{"formula": "2H-niobium disulfide", "case": "Rh_Nb center, 1 in every 8 substituted", "xc": "AM05+U+SOC", "density of states within about 0.4 eV of the Fermi level [states/eV per atom]": 0.460}
{"formula": "TiMo2RuN4", "sg": "P-3m1", "case": "S substituting for N (next to 3 Mo and 3 Ru), 1 in 16", "xc": "r²SCAN+rVV10", "density of states within about 0.4 eV of the Fermi level [states/eV per atom]": 0.587}
{"formula": "ordered Sc0.75In0.25N", "sg": "Cmmm", "xc": "AM05", "calculated widest gap near the Fermi level [eV]": 0.624, "calculated gap between filled and empty levels [eV]": 0.624}
{"formula": "ordered Cd0.5Zn0.5Se", "sg": "Pmn21", "case": "(100) face, 6.2 Å slab", "xc": "HSE06", "ionization energy [eV]": 6.45}
{"formula": "Mg2Pd5Al", "sg": "Pbam", "case": "(100) surface, 8.1 Å film", "xc": "r2SCAN", "surface energy [J/m2]": 1.63}
{"formula": "A-type lanthana", "case": "S_O center (6-fold site), 1 in every 18 substituted", "xc": "SCAN+rVV10", "remark": "doubtful: it includes the strain energy of another functional's geometry", "substitution energy [eV]": 2.11}
{"formula": "La-Pt-Au compound La4Pt3Au", "sg": "Pmm2", "xc": "WC", "density of states within about 0.4 eV of the Fermi level [states/eV per atom]": 0.763}
{"formula": "B2 NiAl", "sg": "Pm-3m", "case": "Sb substituting for Al, 1 in 16", "xc": "HSE06", "density of states within about 0.4 eV of the Fermi level [states/eV per atom]": 0.288}
{"formula": "zinc indium selenide Zn3In2Se6", "sg": "P3m1", "case": "Va_Se^× center (next to 4 Zn), 33-atom supercell", "xc": "HSE06+D3(BJ)", "calculated widest gap near the Fermi level [eV]": 1.186, "calculated gap between filled and empty levels [eV]": 0.000}
{"formula": "indium niobium oxide InNbO3", "case": "Va_In^× center in a sheet, pure-element reservoirs, 30-atom supercell", "xc": "MS0", "remark": "doubtful: it includes the strain energy of another functional's geometry", "defect formation energy [eV]": 1.21}
{"formula": "NaCa3Bi2H", "sg": "Immm", "case": "(010) surface, 9.4 Å film", "xc": "HSE06", "calculated smallest direct gap [eV]": 0.952}
{"formula": "ZrS", "sg": "P4/nmm", "case": "(100) surface, 16.1 Å film", "xc": "r2SCAN", "mean distance to the nearest neighbour [Å]": 2.578, "distance between the film's outermost nuclei [Å]": 14.81, "shortest distance between two atoms [Å]": 2.499}
{"formula": "tungsten ruthenium silicide WRu3Si2", "sg": "P4/mmm", "case": "Ge_Si center, doped with 12.5% germanium", "xc": "HISS", "density of states within about 0.4 eV of the Fermi level [states/eV per atom]": 0.273}
{"formula": "hafnium zirconium titanium arsenide HfZrTi2As2", "sg": "Cmcm", "xc": "LDA", "remark": "doubtful: it includes the strain energy of another functional's geometry", "energy of mixing from ZrTiAs and HfTiAs in the I4/mmm structure [meV/atom]": 0.537}
{"formula": "magnesium silver phosphide MgAgP", "sg": "F-43m", "case": "(110) face, 10.7 Å slab", "xc": "HSE12s", "remark": "doubtful: it includes the strain energy of another functional's geometry", "surface energy [J/m2]": 0.72}
{"formula": "hafnium zirconium titanium oxide HfZr2TiO8", "sg": "C222", "xc": "evGW0@r²SCAN", "calculated band gap [eV]": 5.46}
{"formula": "Ga3Al2PSb4", "sg": "R3m", "xc": "SevenNet-l3i5 (machine-learned potential)", "remark": "without LO-TO splitting", "top optical phonon [cm-1]": 320}
{"formula": "Ti-Ir-Sn compound Ti2Ir2Sn", "sg": "P4/mbm", "case": "Va_Ir^× center, pure-element reservoirs, 30-atom supercell", "xc": "HSE06", "remark": "doubtful: it includes the strain energy of another functional's geometry", "defect formation energy [eV]": 2.92}
{"formula": "Cr-Ru compound CrRu3", "sg": "Pmmn", "case": "(001) face, 13.8 Å slab", "xc": "optB88-vdW", "density of states within about 0.2 eV of the Fermi level [states/eV per atom]": 0.974}
{"formula": "TaW3S3Se5", "sg": "P1", "case": "Re substituting for W (next to 1 S and 5 Se), 1 in 6", "xc": "r²SCAN+rVV10", "substitution energy [eV]": 0.91}
{"formula": "aluminum diboride (AlB2)", "sg": "P6/mmm", "case": "Ti_Al center, 1 in every 24 substituted", "xc": "r2SCAN", "remark": "doubtful", "substitution energy [eV]": -2.85}
{"formula": "Ni-Ag-Cu compound Ni2AgCu5", "sg": "Pmm2", "case": "(110) face, 8.3 Å slab", "xc": "r2SCAN", "work function [eV]": 4.83}
{"formula": "Ba2Mg2Sb2O", "sg": "P63/mmc", "case": "neutral Ba vacancy (6-fold site), 42-atom cell", "xc": "PBEsol", "remark": "doubtful: the moment doesn't fit the electron count, so bands are partly filled on this k-mesh", "calculated widest gap near the Fermi level [eV]": 0.749, "calculated gap between filled and empty levels [eV]": 0.000}
{"formula": "Ti-Nb-Mo-Al compound TiNb2Mo4Al", "sg": "R-3m", "xc": "PBEsol", "lattice constant a [Å]": 4.473, "lattice constant c [Å]": 21.79}
{"formula": "BaCuSn", "sg": "P4/nmm", "case": "La substituting for Ba, 1 in 8", "xc": "MVS", "density of states within about 0.4 eV of the Fermi level [states/eV per atom]": 0.512}
{"formula": "Sr2IrPt3Al4", "sg": "P-4m2", "case": "neutral Ir interstitial, 30-atom cell, from the pure elements", "xc": "HSE06", "remark": "doubtful: it includes the strain energy of another functional's geometry", "defect formation energy [eV]": 1.74}
{"formula": "MgSbSe2Br", "sg": "C2/m", "case": "(110) surface, 11.3 Å film", "xc": "HSE06", "mean distance to the nearest neighbour [Å]": 2.570, "distance between the film's outermost nuclei [Å]": 10.61, "shortest distance between two atoms [Å]": 2.491}
{"formula": "PdPtCuAl", "sg": "Fmmm", "xc": "HSE06", "calculated band gap [eV]": 0.00}
{"formula": "fluorite-type nickel disilicide", "case": "Bi_Ni center, 1 in every 16 substituted", "xc": "PBEsol", "density of states within about 0.4 eV of the Fermi level [states/eV per atom]": 0.375}
{"formula": "ordered Hf0.5Ti0.5Ni", "sg": "P21/m", "xc": "HISS", "calculated band gap [eV]": 0.00}
{"formula": "magnesium hafnium nitride MgHfN2", "sg": "Fdd2", "xc": "HSE06", "volume [Å³/atom]": 13.9}
{"formula": "indium bismuth selenide InBiSe2", "sg": "R3m", "xc": "HSEsol", "calculated smallest direct gap [eV]": 0.792}